Task: estimate the PBEsol result for PrAu2In [Fm-3m].
Answer: total magnetic moment per atom 0.5 μB/atom

Q: What does LDA give for the MnCoPt2Ni2(001) surface [P2/m] (t_film = 19.0 Å)?
A: The total magnetic moment per atom is 1.1 μB/atom.

Q: What does LDA give for the Cr4InAlC2(11-20) surface [P-6m2] (t_film = 4.3 Å)?
A: The total magnetic moment per atom is 0.4 μB/atom.

Q: What does r2SCAN give for MnAuAg [I4mm]?
A: The total magnetic moment per atom is 1.4 μB/atom.

Q: What does PBEsol give for a (001) slab of WCr (roughly 13 Å in thickness, a {110} face of the cubic parent, outermost chromium substituted with manganese)?
A: The total magnetic moment per atom is 0.1 μB/atom.

Task: estimate the PBEsol result for MnFeRhSi [F-43m].
Answer: total magnetic moment per atom 1.0 μB/atom

Q: What does optB86b-vdW+SOC give for the (001) surface of CmAs [Fm-3m] (11.6 Å film)?
A: The total magnetic moment per atom is 3.3 μB/atom.

Q: What does HSE03 give for Mn2Zr2CGe2 [I4/mmm]?
A: The total magnetic moment per atom is 1.1 μB/atom.